Q: What does r2SCAN+U give for F$_{32}$LuNi$_4$Y$_7$ (space group Cm, no. 8)?
A: The shear modulus G is 41 GPa and the Young's modulus is 105 GPa.

Q: What does r2SCAN give for an isolated Cu solute atom in Hf$_6$NSc (space group C2/c, no. 15)?
A: The Cu solution enthalpy is 0.88 eV, the solution enthalpy ΔH$_{sol}$ of Cu at the solid solubility limit is 1.38 eV, the Cu-induced volume change per dopant atom is -9.9 Å^3 and the solution enthalpy difference (at saturation minus from the element) is 0.50 eV.

Q: What does r2SCANh give for Ag$_7$Ga$_8$LiO$_{16}$ (space group P1, no. 1)?
A: The ΔH$_f$ is -1.5 eV per atom.

Q: What does r2SCAN give for MnGaAl (space group Amm2)?
A: The ΔH$_f$ is -0.2 eV per atom.

Q: What does r2SCAN, harmonic give for AlO$_4$Ta (space group Cmmm, no. 65)?
A: The softest optical mode frequency at the Γ point (r2SCAN, negative for an unstable mode) is 102 cm-1, the r2SCAN wavenumber of the highest optical mode at Γ excluding the non-analytical term is 859 cm-1, the lowest cell-doubling phonon frequency (r2SCAN, negative if imaginary) is -17 cm-1, the phonon ω$_{min}$ (r2SCAN, negative if imaginary, else 0) is -17 cm-1 and the max. phonon freq. (r2SCAN) is 868 cm-1.

Task: estimate the r2SCAN result for Ba2ZnSe3 (space group Pnma).
Answer: electronic part of the relative permittivity at the r²SCAN level 5.62

Q: What does r2SCAN give for the (100) B$_8$F$_{32}$Ga$_7$Ru surface (space group P1, no. 1) (remark: may be polar)?
A: The surface energy per unit area is 0.1 J/m².

Q: What does r2SCAN+rVV10 give for 1T-CCl$_2$Sc$_2$ (space group P$\bar{3}$m1, no. 164)?
A: The ΔH$_f$ is -1.9 eV per atom.

Task: estimate the r2SCAN result for MnRh6Zn5 (space group Cmmm).
Answer: V/N 13 Å3/atom

Q: What does HSE06 give for Cu$_2$S$_2$SeSn (space group Cmc2$_1$, no. 36)?
A: The theoretical minimum direct band gap is 0.60 eV.

Task: estimate the r2SCAN result for CuEu$_2$H$_6$ (space group Fm$\bar{3}$m, no. 225).
Answer: average surface energy of the equilibrium crystal shape 0.621 J/m², dominant facet family's share of the equilibrium crystal shape (ECS) area 43 %, Wulff shape flatness 1, degree of elongation of the equilibrium particle shape 1, Wulff shape sphericity Ψ 0.96 and energy of formation of a 5 nm nanocrystal -0.375 eV per atom

Q: What does r2SCAN+rVV10 give for Hg8Cd7VTe8S8 (space group P1)?
A: The V/N is 29 Å3/atom.

Task: estimate the r2SCAN result for the (11$\bar{2}$1) Ag$_5$Na surface (space group P6/mmm, no. 191).
Answer: work function φ 3.9 eV

Q: What does r2SCAN give for ScHf2B6 (space group P6/mmm)?
A: The V/N is 10 Å3/atom.

Q: What does r2SCAN+rVV10 give for GeSi$_3$ (space group P$\bar{4}$m2, no. 115)?
A: The B$_0$ is 93 GPa.

Task: estimate the r2SCAN result for anti-Ruddlesden–Popper Ca4As2O (space group I4/mmm).
Answer: theoretical bandgap energy 1.6 eV

Q: What does r2SCAN give for the (0001) surface of Ba5Ta4O15 (space group P-3m1)?
A: The surface energy per unit area is 0.7 J/m².

Q: What does r2SCAN give for O$_6$PdV$_2$ (space group P$\bar{1}$, no. 2)?
A: The ΔH$_f$ is -2.0 eV per atom.

Q: What does r2SCAN give for Ag$_2$F$_4$Ni (space group Pbam, no. 55)?
A: The site magnetic moment (max.) is 1.70 μB, the saturation magnetisation μ_0M_s is 0.00 T and the energy advantage of parallel spin alignment over the best alternative arrangement is -1 meV per magnetic atom.

Q: What does r2SCANh give for CuGaHg$_2$S$_4$ (space group Pmn2$_1$, no. 31)?
A: The net magnetic moment μ is 0.0 Bohr magnetons per atom.

Task: estimate the r2SCAN+rVV10 result for the (42$\bar{1}$) HgMg$_2$Se$_5$Zn$_2$ surface (space group C2, no. 5).
Answer: surface energy per unit area 0.5 J/m²

Q: What does HSE06 give for K$_2$SnTe$_5$ (space group I4/mcm, no. 140)?
A: The theoretical bandgap energy is 1.0 eV.

Task: estimate the evGW0 result for BrIIn (space group C2, no. 5).
Answer: theoretical bandgap energy 3.9 eV

Q: What does G0W0 from r2SCAN (with r2SCAN's spin-orbit coupling added) give for GaSe$_2$Tl (space group I4/mcm, no. 140)?
A: The theoretical min. direct gap (G0W0, incl. SOC) is 1.35 eV and the theoretical difference between the direct and fundamental band gaps (G0W0+SOC) is 0.00 eV.

Q: What does r2SCAN+rVV10 give for KLuO$_2$ (space group R$\bar{3}$m, no. 166)?
A: The B$_0$ is 100 GPa.

Task: estimate the G0W0 with spin-orbit coupling result for Rb$_2$Sb$_2$Se$_6$Sn (space group P$\bar{3}$, no. 147).
Answer: theoretical bandgap energy 1.5 eV

Q: What does HSE06 give for HfO$_{48}$Sn$_{15}$Sr$_{16}$ (space group I4/m, no. 87)?
A: The ΔH$_f$ is -2.3 eV per atom.

Q: What does r2SCAN give for CaGe (space group Cmcm, no. 63)?
A: The shear modulus G is 38 GPa and the Young's modulus is 91 GPa.

Q: What does r2SCAN give for Zr4CoCu3 (space group Pmm2)?
A: The ΔH$_f$ is -0.2 eV per atom.

Task: estimate the r2SCAN result for Sr3ZnNb2O9 (space group P-3m1).
Answer: net magnetic moment μ 0.0 Bohr magnetons per atom

Task: estimate the r2SCAN result for chalcopyrite CuS$_2$Tl (face: (0 0 1)).
Answer: average surface energy of the equilibrium crystal shape 0.41 J/m², Wulff shape flatness 1.01, degree of elongation of the equilibrium particle shape 1, Wulff shape sphericity Ψ 0.98, energy of formation of a 5 nm nanocrystal -0.251 eV per atom and {001} Wulff area fraction 3.7 %

Q: What does DD-RSH-CAM, as a correction to r2SCAN give for the (101) AlCaN$_3$Si surface (space group P2$_1$, no. 4)?
A: The ionisation energy (DD-RSH-CAM) is 6.06 eV and the DD-RSH-CAM electron affinity is 0.29 eV.